Relaxed structures from a DFT study of N on O's site near the interface of amorphous Al2O3 on amorphous In3GaZn2O8

They can include metastable forms and reference structures, such as a clean host or a free molecule. Learned potentials proposed many of the starting structures, and made any amorphous part.

A periodic cell (Al52Ga10In30O158Zn20), relaxed in r2SCAN:
270
Lattice="11 0 0 0 11 0 0 0 26.1985" pbc="T T T"
O 7.58 9.351 0.235
O 0.333 9.951 0.208
In 8.187 3.31 0.484
In 2.568 3.713 0.597
O 5.563 7.119 0.613
Zn 6.845 0.101 0.692
Zn 3.515 0.316 0.73
O 9.203 4.998 0.917
Ga 5.768 5.226 1.005
In 9.438 8.965 1.035
In 0.053 5.92 1.128
O 5.974 3.01 1.178
In 3.507 7.417 1.17
O 1.339 7.614 1.192
O 3.877 5.187 1.354
Zn 0.009 2.539 1.687
O 3.24 9.637 1.724
O 3.236 2.044 1.855
O 9.163 2.159 1.927
Zn 1.316 9.559 1.993
O 0.938 4.187 2.283
O 9.685 7.254 2.336
O 5.904 10.932 2.389
O 0.857 0.795 2.53
O 6.653 5.568 2.637
O 8.949 10.282 2.649
Zn 8.573 5.503 2.694
In 5.273 1.943 2.852
O 4.157 7.225 3.23
Zn 4.048 5.116 3.312
Ga 10.392 0.099 3.458
Ga 2.307 1.57 3.452
In 4.286 9.516 3.537
O 0.256 9.391 3.733
Zn 8.795 2.622 3.761
In 7.325 10.524 4.028
O 3.706 0.531 4.134
O 9.41 4.453 4.144
Ga 10.105 7.814 4.052
O 7.049 1.723 4.162
O 4.713 3.523 4.16
In 0.565 4.551 4.439
In 6.429 6.895 4.36
O 5.982 9.016 4.618
O 10.039 1.346 4.721
O 2.611 5.221 4.71
O 1.713 2.645 4.836
O 0.369 6.721 4.809
O 8.484 7.677 4.927
Zn 3.116 6.983 5.064
O 3.197 8.845 5.342
Zn 1.371 9.435 5.37
O 6.923 5.058 5.502
In 6.248 3.023 5.615
O 4.999 6.742 6.018
O 8.109 10.381 5.972
In 3.231 3.841 6.107
Zn 3.697 0.446 6.152
In 8.853 4.879 6.292
Zn 1.078 1.749 6.512
O 4.541 2.179 6.539
O 1.848 10.935 6.512
In 9.149 1.02 6.6
O 10.894 4.387 6.574
O 8.112 2.84 6.698
Zn 0.132 6.856 6.732
O 10.944 8.919 6.672
In 4.868 8.584 6.9
In 8.702 8.611 6.987
Zn 5.938 5.524 7.24
O 9.303 6.635 7.492
O 4.66 10.515 7.556
O 2.077 2.973 7.718
O 2.352 6.096 7.699
O 10.836 0.916 7.788
O 4.396 4.518 7.827
Ga 0.578 10.21 7.906
O 6.82 8.669 7.994
O 7.326 4.894 8.364
O 1.043 6.382 8.378
O 8.279 0.767 8.521
In 6.458 10.831 8.542
In 0.566 4.145 8.638
In 4.042 2.517 8.679
In 7.811 2.918 8.897
O 4.213 8.035 8.892
O 9.666 9.437 9.027
O 5.968 1.835 9.066
Zn 8.799 5.811 9.242
In 3.616 5.779 9.415
O 1.541 9.613 9.353
O 3.116 0.884 9.588
O 9.66 4.064 9.583
Zn 1.339 7.798 9.808
In 3.644 9.905 9.798
In 6.171 7.904 9.966
In 9.319 0.258 10.257
O 1.915 4.433 10.292
Zn 1.504 1.175 10.406
O 5.919 9.969 10.438
O 8.121 7.193 10.455
Ga 9.598 8.319 10.497
O 10.755 1.617 10.628
O 4.446 3.379 10.601
O 5.298 6.126 10.599
O 10.852 7.058 10.848
O 7.94 1.992 10.907
Zn 5.924 2.17 11.067
O 2.61 6.983 11.054
Ga 2.94 3.43 11.586
In 9.474 3.078 11.739
O 9.576 9.704 11.745
O 3.705 9.632 11.927
In 1.139 5.809 12.026
O 2.165 1.891 12.18
Zn 7.811 6.435 12.293
In 4.322 6.713 12.371
O 10.992 4.14 12.508
Zn 5.453 10.337 12.469
O 5.418 1.253 12.646
O 8.089 4.594 12.681
O 6.206 7.624 12.664
O 3.129 4.83 12.793
O 10.122 1.62 13.373
Ga 9.943 9.034 13.422
Ga 0.962 1.558 13.516
O 8.776 7.604 13.612
In 2.544 9.35 13.561
O 0.642 8.388 13.816
O 3.427 7.488 14.031
Ga 5.909 2.03 14.173
O 5.639 3.882 14.181
O 0.841 5.737 14.188
Al 7.476 4.193 14.273
Al 10.998 4.222 14.268
O 1.481 0.009 14.368
O 7.69 2.43 14.523
Zn 3.785 4.37 14.505
In 6.999 8.311 14.49
O 6.23 10.249 14.453
O 1.102 2.94 14.749
O 9.486 10.015 14.914
Al 0.734 7.166 15.117
In 9.194 1.12 15.19
O 9.552 4.419 15.294
O 7.304 5.643 15.389
O 3.056 9.355 15.688
O 5.242 1.473 15.849
Al 3.642 7.613 15.868
O 5.596 7.613 15.949
O 4.036 5.743 15.955
Al 8.969 5.987 16.048
O 10.2 7.28 16.01
Al 1.816 10.533 16.1
Al 6.128 10.924 16.1
O 3.082 3.494 16.274
O 1.945 6.898 16.33
Al 5.756 5.801 16.415
Al 9.714 8.999 16.379
Al 1.282 2.611 16.527
O 8.028 8.437 16.577
O 7.772 0.352 16.674
O 10.462 2.038 16.672
Al 2.4 5.179 16.73
O 2.116 1.091 16.809
Al 4.589 2.77 16.925
O 0.337 9.725 16.862
O 0.721 4.312 17.029
O 5.752 4.106 17.19
Al 9.789 3.599 17.254
O 5.499 9.813 17.325
Al 6.515 8.238 17.468
O 8.886 5.167 17.634
O 8.058 2.841 17.738
O 3.888 7.732 17.882
O 6.594 6.363 17.962
Al 7.264 4.387 18.107
Al 7.877 1.173 18.243
O 2.627 10.238 18.24
Al 4.113 9.391 18.329
O 4.227 1.964 18.419
O 2.579 5.264 18.479
Al 0.871 9.592 18.59
Al 2.564 1.076 18.663
O 1.448 2.524 18.713
Al 2.708 6.945 18.934
Al 1.095 4.336 19.043
O 10.219 3.465 19.09
O 1.323 7.985 19.142
O 10.126 9.058 19.142
O 6.47 0.571 19.151
O 6.799 8.522 19.222
O 9.302 0.829 19.259
Al 10.864 1.809 19.423
O 0.043 5.736 19.412
O 0.76 0.161 19.489
Al 7.186 6.787 19.674
Al 9.418 5.014 19.849
Al 5.072 1.518 19.944
O 7.462 4.696 19.856
Al 10.649 7.419 19.858
O 8.902 6.79 19.999
O 4.527 9.347 20.134
Al 9.459 10.308 20.177
Al 6.369 9.975 20.27
O 3.329 0.883 20.384
O 3.396 6.768 20.552
O 5.882 2.809 20.945
O 1.809 4.256 20.864
O 5.908 6.371 20.861
O 7.968 10.17 21.036
O 0.408 1.847 21.18
Al 6.118 4.61 21.29
Al 4.801 7.745 21.294
Al 0.927 0.135 21.371
O 5.548 0.342 21.369
Al 3.768 10.478 21.441
O 9.793 4.594 21.547
O 2.071 9.781 21.511
Al 2.912 5.446 21.608
O 0.127 7.398 21.583
O 10.399 10.318 21.659
Al 1.333 3.021 22.026
O 6.15 8.759 21.963
O 4.332 4.535 22.19
Al 6.483 1.651 22.266
Al 0.067 5.686 22.446
Al 1.685 8.092 22.354
O 8.151 2.209 22.63
O 3.592 8.19 22.601
Al 7.556 9.527 22.627
O 7.156 4.776 22.808
O 1.832 6.221 22.773
Al 8.805 4.018 22.913
O 2.72 2.351 22.97
O 0.539 3.92 23.266
O 3.928 10.857 23.265
O 0.946 0.359 23.369
Al 10.461 9.956 23.373
O 7.01 0.017 23.549
Al 4.11 3.33 23.476
O 8.976 8.836 23.452
O 5.56 2.316 23.665
O 9.784 5.797 23.707
Al 2.574 0.789 23.829
O 0.743 8.751 23.842
O 4.995 6.357 24.115
Al 8.508 1.43 24.218
Al 6.53 5.645 24.233
Al 4.115 7.817 24.223
Al 5.37 10.727 24.292
Al 9.23 7.292 24.359
O 9.795 0.234 24.547
O 9.264 3.253 24.559
O 7.546 7.004 24.829
O 5.366 9.028 24.792
Al 10.993 3.695 24.901
O 3.974 3.31 25.261
Al 0.448 0.53 25.39
O 2.805 7.967 25.378
O 2.26 0.573 25.512
O 7.434 1.652 25.64
Al 5.637 2.511 25.582
O 6.529 4.469 25.573
Al 1.033 8.336 25.598
O 5.123 0.672 25.793
O 1.024 4.806 25.819
O 10.292 7.605 25.756
Al 6.53 8.12 25.778
O 0.301 2.233 25.919

A periodic cell (Al104Ga20In60NO315Zn40, charge +5), relaxed in HSE06:
540
Lattice="11 11 0 -11 11 0 0 0 26.1985" pbc="T T T"
O 7.525 9.44 0.215
O 0.285 21.1 0.193
O -3.387 9.492 0.282
O 0.316 9.996 0.262
In -2.872 3.405 0.445
In -2.68 14.435 0.364
In 2.597 3.798 0.536
O 5.599 7.155 0.669
O -5.431 7.37 0.713
Zn -4.144 11.245 0.669
Zn 3.551 11.234 0.713
Zn 6.825 11.181 0.669
Zn -7.414 11.4 0.708
In 2.672 14.749 0.695
In 0.028 6.032 1.023
Ga -5.204 16.254 0.989
In 3.466 18.526 1.042
In -1.617 20.171 0.994
O -1.736 4.985 1.057
Ga -5.19 5.529 1.086
In -1.564 9.062 1.086
O 6.023 13.958 1.095
O -5.008 14.192 1.114
O -1.741 16.052 1.131
O 1.322 18.791 1.085
In 3.544 7.437 1.205
O 1.368 7.661 1.239
In -0.082 17.25 1.184
O 3.888 5.232 1.38
O 3.948 16.283 1.397
Zn 0.084 13.263 1.548
Zn -0.019 2.618 1.596
O -7.76 9.764 1.716
O -1.78 13.128 1.724
O 3.318 9.579 1.805
O 3.367 12.929 1.777
O -1.856 2.279 1.892
Zn -9.679 9.713 1.913
O -7.718 13.128 1.869
Zn 1.375 9.632 2.022
O 1.001 4.255 2.172
O -5.137 11.181 2.331
O -1.59 18.54 2.29
O -1.292 7.312 2.361
O 5.873 11.038 2.383
O 0.83 0.96 2.536
O 1.363 14.432 2.457
O 8.887 10.503 2.6
O 0.932 11.631 2.619
O -4.41 16.535 2.711
Zn -2.415 5.576 2.752
O -4.331 5.774 2.771
O -2.012 10.255 2.822
In 5.273 13.053 2.774
In -5.647 13.165 2.751
Zn -2.484 16.551 2.829
O -7.216 7.33 3.109
Zn 4.157 5.099 3.333
O 4.269 7.164 3.303
Ga 10.386 11.176 3.411
Ga -8.64 12.587 3.41
Ga 2.298 12.772 3.362
Zn 4.088 16.309 3.432
O 0.482 17.457 3.462
In -6.855 9.443 3.566
In 4.368 9.671 3.588
Ga -0.521 10.993 3.609
Zn -2.026 13.548 3.574
O 0.243 20.501 3.579
Zn -2.197 2.64 3.723
O 0.366 9.319 3.87
O -3.828 12.936 3.892
In -3.803 10.717 3.97
In 7.308 10.747 3.951
O 4.734 14.62 4.04
Ga -0.883 18.714 4.011
Ga -0.821 7.818 4.062
O -4.953 9.002 4.148
O 7.01 12.893 4.105
O -1.495 15.343 4.074
O -1.44 4.414 4.244
In 0.738 4.611 4.184
O 3.676 11.62 4.176
O -6.336 14.476 4.211
In 0.667 15.446 4.216
Zn 2.175 18.149 4.226
In 6.4 6.95 4.298
O -7.472 11.413 4.257
O 6.161 9.079 4.435
In -4.433 7.041 4.604
O -1.086 1.312 4.74
O 1.702 2.699 4.761
O 0.316 6.577 4.816
O -0.939 12.303 4.771
O 2.618 16.335 4.817
O 2.666 5.259 4.891
O 1.74 13.625 4.946
O -2.559 18.154 4.852
O -2.419 7.794 4.982
Zn 3.36 7 5.085
O -8.227 8.764 5.195
O 3.388 8.865 5.399
Zn 1.021 20.547 5.415
Zn 1.547 9.441 5.486
In 6.12 14.166 5.543
O -4.014 5.135 5.625
In -4.508 13.713 5.682
O -4.03 15.776 5.692
O -0.291 19.093 5.773
In 3.307 3.686 6.043
O 8.695 10.13 5.958
Zn -6.566 11.395 5.984
O -4.463 11.371 5.972
O 5.204 6.799 6.084
O -5.916 6.933 6.111
O 7.462 10.937 6.147
In -1.954 15.71 6.138
Zn 3.733 11.567 6.167
In -2.046 4.628 6.273
In 2.889 14.984 6.308
O 0.216 15.815 6.27
Zn 1.025 1.746 6.384
Zn 1.034 12.619 6.437
In -1.936 11.645 6.58
O -6.335 13.236 6.584
O 4.414 13.428 6.555
Zn 0.262 6.867 6.739
O 1.951 10.898 6.681
In 9.312 12.163 6.741
O 7.854 13.839 6.74
O 0.179 8.821 6.777
O -10.36 10.841 6.826
O -2.643 13.72 6.781
In -2.077 8.724 6.917
In -2.226 19.193 6.879
O -0.509 2.954 7.041
In -7.222 8.213 7.028
In 4.992 8.591 7.049
Zn 0.323 17.59 6.996
Zn -5.064 16.308 7.23
Zn -5.14 5.637 7.282
O -1.543 6.356 7.355
O -6.679 10.207 7.516
O 4.801 10.59 7.528
O -1.693 17.286 7.549
O 2.173 2.673 7.627
O 1.057 5.222 7.828
O -0.174 11.901 7.769
O 1.947 13.85 7.809
O 1.644 18.861 7.777
O 2.096 7.003 7.893
O -3.904 8.637 7.884
O 4.24 4.582 7.955
O 7.015 8.695 7.955
O 4.121 15.747 7.982
Ga 0.626 10.18 8.075
In -4.613 10.696 8.098
Ga 0.72 20.562 8.184
In 6.744 10.929 8.332
N 1.967 5.859 8.381
O -2.756 11.566 8.546
O -0.955 19.948 8.617
O -4.003 4.984 8.673
O 8.588 11.83 8.668
In -6.979 13.449 8.657
In 3.992 13.565 8.663
In -3.212 13.728 8.902
In 7.735 13.963 8.883
O -4.165 15.76 8.904
In 0.428 3.225 8.971
O -5.053 12.684 8.961
O 5.977 12.854 9.013
Zn -2.289 5.846 9.102
O -6.747 7.863 9.068
O 4.504 8.182 9.1
O -0.961 9.422 9.065
In 0.378 13.938 9.24
Zn -2.376 16.568 9.245
O -1.477 14.825 9.378
O 1.809 9.741 9.509
O -1.53 4.068 9.617
In -4.557 7.983 9.725
In 4.007 10.161 9.713
O 0.007 1.341 9.847
O -9.298 9.682 9.75
In -7.102 9.924 9.844
Zn 1.924 18.62 9.794
O -7.6 11.908 9.868
O 3.29 12.054 9.86
In 4.272 16.423 9.947
In 4.697 5.235 9.951
Zn 2.147 7.866 9.991
In 6.513 8.197 10.062
O -5.008 9.983 10.161
O 6.125 10.25 10.27
In -1.714 11.136 10.284
Ga -1.044 19.185 10.308
O 1.752 3.891 10.396
O -2.559 7.269 10.414
O 1.76 14.954 10.418
O -2.618 18.199 10.373
Ga -0.941 8.228 10.495
Zn -9.383 11.588 10.471
O -0.063 12.324 10.496
O 4.46 14.43 10.637
O 0.261 17.97 10.644
O 0.456 7.09 10.707
Zn 1.629 11.465 10.699
O -6.499 14.283 10.66
O 3.128 6.476 10.946
Zn -5.13 12.69 10.936
O -3.049 12.754 10.941
O -5.254 6.461 10.979
In 9.433 11.647 10.953
Zn 5.871 12.983 11.008
O 7.917 13.131 11.003
O 5.902 6.44 11.126
O 2.898 17.536 11.068
O -1.249 20.623 11.516
Ga 2.896 2.987 11.586
Ga 2.896 14.039 11.637
In -2.011 3.742 11.683
O -1.22 9.618 11.72
In 1.365 5.486 11.86
O 3.612 9.529 11.888
In 1.188 16.448 11.894
O -7.25 9.47 12.006
O -8.938 12.454 12.171
Zn -3.173 17.389 12.155
Zn -3.37 6.82 12.251
In -6.593 7.4 12.334
In 4.43 7.465 12.275
O 2.152 12.493 12.295
In -1.939 13.828 12.259
O -0.21 4.057 12.413
O -0.26 14.941 12.479
O 6.177 8.585 12.587
O -3.272 4.939 12.691
Zn -5.431 10.213 12.748
Zn 5.499 10.395 12.655
O -5.61 12.125 12.67
O 5.335 12.292 12.677
O -3.104 15.573 12.673
O 2.897 4.322 12.822
O -4.755 8.325 12.791
O 2.874 15.385 12.857
O -0.965 1.165 13.014
Ga -1.104 20.009 13.294
O -0.929 12.321 13.406
O -2.372 18.654 13.447
Ga 0.815 1.421 13.485
Ga -1.065 9.078 13.471
O -2.272 7.681 13.649
Ga 0.898 12.486 13.619
In -8.536 9.431 13.652
In 2.489 9.447 13.666
O 0.592 19.422 13.733
O 0.631 8.436 13.819
O 0.818 5.733 14
O 3.418 7.54 14.001
O 0.717 16.739 13.982
O 3.366 18.513 14.042
Al -0.099 4.276 14.152
Ga -5.085 12.976 14.179
Ga 5.914 13.079 14.211
Al -0.088 15.229 14.207
Al -3.535 4.323 14.334
O -3.245 13.396 14.33
O 7.741 13.497 14.347
O -5.345 14.815 14.273
O 5.651 14.911 14.29
Al -3.548 15.223 14.338
Zn 3.847 4.477 14.401
Zn 3.822 15.52 14.438
In 7.054 8.536 14.54
O -9.602 11.001 14.494
O 1.437 10.999 14.541
O 0.835 2.862 14.625
O 6.308 10.48 14.605
In -3.883 8.497 14.717
O -4.682 10.42 14.668
O 9.409 9.987 14.805
O 0.948 13.925 14.758
O -1.622 4.572 14.993
Al 0.703 7.124 15.002
O -1.569 9.987 14.995
Al 0.692 18.135 14.965
In 9.102 12.102 15.11
O -1.594 15.461 15.115
In -1.832 12.09 15.309
O -3.764 5.757 15.441
O -3.75 16.705 15.377
O -7.964 9.393 15.715
O 3.076 9.382 15.729
O -0.859 18.292 15.848
O 4.041 5.777 15.915
Al -7.401 7.648 15.895
Al 3.628 7.633 15.861
O 5.605 7.693 15.922
O -5.749 12.565 15.9
O 5.252 12.595 15.911
Al -2.058 6.014 15.998
O -0.804 7.279 15.959
O -5.416 7.706 16.013
O 4.019 16.802 15.969
Al -2.062 16.982 15.983
O 2.994 3.529 16.197
O 1.917 6.878 16.214
Al -9.197 10.556 16.228
Al 6.121 11.065 16.245
O 1.872 17.884 16.21
Al 1.847 10.544 16.264
Al -4.883 11.051 16.291
O 3.003 14.558 16.289
Al -1.279 20.007 16.293
Al 1.171 2.65 16.396
Al 5.745 5.877 16.421
Al -1.241 8.975 16.447
Al -5.274 5.887 16.472
Al 1.229 13.671 16.533
O -0.675 2.095 16.575
O 8.031 8.528 16.572
Al 2.355 5.187 16.68
O -2.943 8.483 16.716
O 7.797 11.446 16.718
O -0.602 13.092 16.723
Al 2.348 16.216 16.731
O -3.222 11.444 16.796
O -8.996 12.177 16.837
O 0.327 9.74 16.939
O 2.061 12.165 16.873
Al -6.465 13.883 16.908
Al 4.536 13.888 16.95
O 0.271 20.744 16.89
O 0.627 4.308 16.959
O 0.633 15.35 17.035
O -5.275 15.195 17.223
O 5.715 15.2 17.249
Al -1.26 3.578 17.384
O -5.525 9.87 17.428
O 5.483 9.864 17.367
Al -1.221 14.63 17.391
Al 6.521 8.302 17.469
O -2.126 5.17 17.556
Al -4.501 8.291 17.557
O -2.121 16.207 17.569
O -2.962 13.921 17.811
O 8.015 13.907 17.82
O -7.198 7.788 17.884
O 3.841 7.757 17.852
O -4.417 6.425 18.024
O -4.393 17.439 17.962
Al -3.759 4.475 18.138
Al -3.745 15.484 18.118
O -8.437 10.308 18.186
O 2.594 10.285 18.214
Al 4.076 9.414 18.318
Al 7.888 12.242 18.294
Al -3.113 12.272 18.349
O 2.513 5.302 18.429
Al -6.954 9.441 18.354
O -6.816 13.054 18.405
O 4.192 13.054 18.439
O 2.516 16.331 18.478
Al 0.805 20.641 18.63
Al 0.849 9.638 18.664
Al -8.475 12.173 18.664
Al 2.536 12.163 18.693
O 1.398 2.585 18.799
O 1.415 13.604 18.789
Al 2.683 6.968 18.925
Al 2.673 17.99 18.976
Al 1.084 4.375 19.082
O 6.449 11.644 19.141
Al 1.08 15.399 19.11
O -0.816 3.508 19.164
O 1.311 8.016 19.163
O 6.798 8.582 19.222
O -0.871 9.109 19.209
O -4.551 11.653 19.18
O -0.808 14.529 19.189
O 1.306 19.045 19.172
O -0.883 20.107 19.22
O -4.233 8.563 19.302
O -1.691 11.911 19.345
O 9.307 11.9 19.304
Al -0.138 1.863 19.518
O 0.023 5.765 19.452
O -10.256 11.209 19.54
O 0.767 11.226 19.54
Al -0.131 12.879 19.521
O 0.021 16.79 19.466
Al -3.816 6.83 19.732
Al -3.803 17.862 19.685
O -3.535 4.775 19.895
Al -1.598 5.07 19.931
Al -0.355 7.459 19.897
Al -5.956 12.598 19.931
Al 5.054 12.595 19.944
O -3.519 15.786 19.87
Al -0.361 18.476 19.91
O -2.096 6.842 20.02
Al -1.584 16.076 19.968
O -6.505 9.422 20.147
O 4.503 9.394 20.118
O -2.099 17.846 20.062
Al 6.351 10.043 20.249
Al -1.539 10.369 20.217
Al 9.456 10.377 20.209
Al -4.651 10.051 20.301
O -7.665 11.934 20.365
O 3.317 11.932 20.383
O 3.404 6.804 20.523
O 3.41 17.812 20.563
O 1.83 4.317 20.873
O -5.088 6.435 20.933
O 5.916 6.449 20.868
O -5.112 13.902 20.917
O 1.813 15.343 20.929
O 7.947 10.234 21.022
O 5.848 13.888 20.982
O -3.04 10.24 21.053
O 0.412 1.906 21.25
Al -6.199 7.825 21.282
Al 4.788 7.807 21.274
O 0.429 12.915 21.265
Al -4.869 15.699 21.289
Al 3.767 10.533 21.42
Al -10.085 11.197 21.414
Al 0.938 11.195 21.414
O -5.449 11.439 21.399
O 5.536 11.41 21.351
Al 6.09 15.681 21.364
O 2.072 9.828 21.538
Al -7.238 10.553 21.456
O -1.249 4.681 21.626
Al 2.919 5.515 21.611
O 0.119 7.449 21.622
O -8.935 9.867 21.558
O -1.158 15.637 21.643
O 0.14 18.462 21.62
O -0.597 10.387 21.687
O 10.375 10.416 21.699
Al 2.918 16.533 21.668
Al 1.36 3.094 22.041
O 6.114 8.842 21.958
O -4.873 8.857 21.981
Al 1.349 14.106 22.097
O 4.35 4.616 22.186
Al -4.506 12.783 22.224
Al 6.45 12.705 22.274
O 4.324 15.62 22.278
Al 1.685 8.135 22.372
Al 1.684 19.179 22.375
Al 0.068 5.746 22.498
Al 0.104 16.774 22.513
O 3.585 8.191 22.607
O -7.396 8.276 22.584
Al -3.439 9.574 22.629
Al 7.537 9.589 22.599
O 8.116 13.279 22.637
O -2.84 13.293 22.693
O 1.84 6.275 22.78
O -3.82 15.851 22.806
O 1.859 17.339 22.824
Al -2.255 4.05 22.937
O -3.876 4.853 22.903
O -8.26 13.432 22.987
O 2.73 13.38 23.016
Al -2.174 15.089 22.991
O 3.944 10.881 23.234
O 0.553 3.998 23.259
O -7.07 10.94 23.273
O -2.016 8.88 23.441
Al -0.541 9.975 23.374
O -10.049 11.447 23.427
O 0.958 11.39 23.401
O 0.667 15.062 23.374
O -2.054 19.919 23.446
Al -0.584 21.031 23.391
O 6.997 11.069 23.529
Al -6.871 14.417 23.463
Al 4.104 14.378 23.518
O -3.929 11.072 23.584
O -5.427 13.391 23.644
O 5.551 13.367 23.696
O -1.151 5.874 23.816
Al 2.604 11.797 23.837
O -1.182 16.911 23.754
O 0.707 19.847 23.84
O 0.741 8.792 23.883
Al -8.409 11.877 23.851
O 4.982 6.369 24.191
O -5.994 6.497 24.243
Al 4.093 7.823 24.231
Al -6.857 7.967 24.203
Al 5.374 10.703 24.247
Al -2.558 12.345 24.191
Al 8.481 12.478 24.201
Al -4.452 16.728 24.216
Al -4.457 5.785 24.317
Al -5.609 10.859 24.264
Al -1.748 7.378 24.389
Al -1.78 18.397 24.354
O 9.775 11.317 24.543
O -1.76 3.334 24.572
O -1.204 11.246 24.552
O -1.643 14.398 24.624
O 5.342 9.029 24.789
O -5.614 9.171 24.797
O -3.456 18.086 24.824
Al -0.029 3.807 24.872
O -3.438 7.165 24.864
Al 0.093 14.778 24.987
O -6.979 14.421 25.249
Al 0.458 0.644 25.328
Al 0.486 11.523 25.311
O 3.987 14.335 25.306
O 2.804 19.138 25.324
O 2.814 7.996 25.425
O 2.294 11.438 25.499
O -8.723 11.687 25.537
Al -5.306 13.627 25.539
Al 1.055 8.411 25.637
O 7.423 12.706 25.609
O -3.55 12.77 25.616
Al 5.587 13.419 25.59
O -4.372 15.563 25.552
Al 1.01 19.485 25.569
O -4.371 4.773 25.769
O 1.036 4.885 25.798
O -0.712 7.688 25.819
Al 6.515 8.162 25.786
Al -4.458 8.285 25.797
O 5.124 11.629 25.755
O -5.846 11.8 25.765
O 0.446 13.226 25.824
O -0.753 18.756 25.767
O 0.318 2.342 25.872
O 0.962 15.823 26.153
